DFT results

Task: estimate the HSE06 ΔSCF on r2SCAN+rVV10 geometries result for an N atom (in C12H30HfN3; bonded to 2 C and Hf; one of 3 alike) of the adsorbed product of the step O-H* + Hf(NEt2)4 → O-Hf(NEt2)3* + HNEt2 on hydroxylated α-cristobalite SiO2(101) (single silanols, 4.9 OH/nm²) (areal coverage of 0.61 per square nanometer) (remark: not checked against measurements; the product may have lower forms).
Answer: core-level N 1s binding-energy shift (relative to N bonded to 2 C and Hf in gaseous Hf(NEt2)4) 0.27 eV

Task: estimate the HSE06 ΔSCF on r2SCAN+rVV10 geometries result for an N atom (in C8H24N4Ta; bonded to 2 C and Ta, and to Si of the surface) of reacted Ta(NMe2)5 (split into C6H18N3Ta (on Si) and 2 × C2H6N (on Si)) on clean (100) surface of silicon with p(2×2) ordering of buckled dimers (areal coverage of 0.85 per square nanometer) (remark: not checked against measurements; other products may be lower).
Answer: core-level N 1s binding-energy shift (relative to N bonded to 2 C and Ta in gaseous Ta(NMe2)5, the mean over its unlike such atoms) 1.22 eV

Task: estimate the r2SCAN ΔSCF on r2SCAN+rVV10 geometries result for an N atom (in C11H24HfN3; bonded to 2 C and Hf; one of 2 alike) of reacted HfCp(NMe2)3 (split into C9H17HfN2 (on O) and C2H7N (with H from the slab, with no bond to the surface)) on am-HfO2 with a surface OH concentration of 6.7 per nm² (areal coverage of 0.84 per square nanometer) (remark: not checked against measurements; one small patch, and a learned potential made the glass; other products may be lower).
Answer: shift in N 1s core-electron binding energy (CEBE) from N coordinated to 2 C and one Hf in an isolated HfCp(NMe2)3 molecule -1.64 eV, N 1s core-electron binding-energy shift excluding final-state screening, relative to N coordinated by 2 C and Hf in gas-phase HfCp(NMe₂)₃ -0.85 eV and relaxation contribution to the N 1s XPS chemical shift relative to nitrogen bonded to 2 C and one Hf in gas-phase tris(dimethylamido)cyclopentadienylhafnium -0.79 eV

Q: What does PBEsol ΔSCF on r2SCAN+rVV10 geometries give for an N atom (in C8H25N4Zr; bonded to 2 C and Zr; one of 2 alike) of reacted Zr(NMe2)4 (turned into C8H25N4Zr (with H from the slab, on Ga and O)) on am-InGaZnO4 with a surface OH concentration of 6.9 per nm² (areal coverage of 0.86 per square nanometer) (remark: not checked against measurements; one small patch, and a learned potential made the glass; the surface is metastable, as it has a lower form; other products may be lower)?
A: The core-level shift (CLS) of N 1s relative to N with 2 C and one Zr as bonded neighbours in the isolated Zr(NMe2)4 molecule is -0.60 eV.

Q: What does PBEsol ΔSCF on r2SCAN+rVV10 geometries give for an N atom (bonded to 2 C and Hf; one of 3 alike) of intact adsorbed Hf(NMe2)4 on amorphous Si3N4 (NH2: 4.3 nm⁻², NH: 4.3 nm⁻²) (areal coverage of 0.86 per square nanometer) (remark: not checked against measurements; one small patch, and a learned potential made the glass; the surface is metastable, as it has a lower form; a bond of the surface opens)?
A: The shift of the nitrogen 1s binding energy from that of nitrogen bonded to 2 C and one Hf in tetrakis(dimethylamino)hafnium vapour is -0.76 eV.

Task: estimate the RPBE ΔSCF on r2SCAN+rVV10 geometries result for an N atom (in C2H6N; bonded to 2 C, and to Ru of the surface) of reacted W(NtBu)2(NMe2)2 (split into C10H24N3W (on Ru) and C2H6N (on Ru)) on bare Ru(0001) (coverage 0.63 per nm²) (remark: not checked against measurements; other products may be lower).
Answer: core-level N 1s binding-energy shift (relative to N bonded to 2 C and W in gaseous W(NtBu)2(NMe2)2, after adding the adsorbate-free surface's work function) -0.93 eV

Q: What does r2SCAN ΔSCF give for a complex of substitutional C on the O site and substitutional N on the O site in alpha-aluminium oxide (charge -1, atom: N with 3 Al at 1.83 to 1.91 Å and 1 C at 1.85 Å, part of the defect) (remark: such values missed their lab check)?
A: The N 1s BE shift referenced to the nitrogen-on-oxygen defect with charge -1 is 1.24 eV, the N 1s BE shift due to initial-state effects, relative to the N-on-O defect at q = -1 is 1.81 eV and the final-state contribution to the N 1s core-level shift relative to N on the O site in charge state -1 is -0.57 eV.

Q: What does PBEsol ΔSCF on r2SCAN geometries give for a complex of substitutional Mg on the Al site and a H interstitial in 2H-aluminum nitride (charge 0, atom: N with 3 Al at 1.84 to 1.85 Å and 1 Mg at 2.01 Å, 2.0 Å from the defect) (remark: such values missed their lab check)?
A: The N 1s binding energy shift with respect to the pristine bulk is -0.63 eV.

Q: What does PBEsol ΔSCF on HSE06 geometries give for an N atom (bonded to 4 Ga at 1.94 to 1.96 Å; 5.9 Å into the Al0.25Ga0.75N from the interface at the N face (000-1) of Al0.25Ga0.75N) in a stack of Si3N4 on polar Al0.25Ga0.75N surfaces (remark: atoms' shifts narrowly missed their lab check; one small model of the interface)?
A: The N 1s XPS peak shift toward higher binding energy from the average position inside the Al0.25Ga0.75N is 0.11 eV, the initial-state contribution to the N 1s core-level shift relative to the mean line inside the Al0.25Ga0.75N is 0.25 eV and the final-state screening component of the N 1s XPS shift from the mean line in the bulk-like region of the Al0.25Ga0.75N is -0.14 eV.

Q: What does HSE06 ΔSCF on r2SCAN geometries give for a vacancy of N in wurtzite GaN in P63mc (charge +1, atom: N with 4 Ga at 1.92 to 1.98 Å, 3.2 Å from the defect) (remark: such values missed their lab check)?
A: The N 1s binding energy shift with respect to the pristine bulk is 0.47 eV.

Task: estimate the PBEsol ΔSCF on r2SCAN+rVV10 geometries result for an N atom (in C2H6N; bonded to 2 C, and to 2 Mo of the surface) of reacted Ta(NMe2)5 (split into C8H24N4Ta (on Mo and O) and C2H6N (on Mo)) on p(2×1)-O/Mo(110) (0.5 ML, threefold hollow) (areal coverage of 0.89 per square nanometer) (remark: not checked against measurements; other products may be lower).
Answer: N 1s XPS chemical shift vs. the mean for inequivalent N atoms bonded to 2 C and Ta in gas-phase Ta[N(CH3)2]5 (adsorbate-free surface work function added) 0.71 eV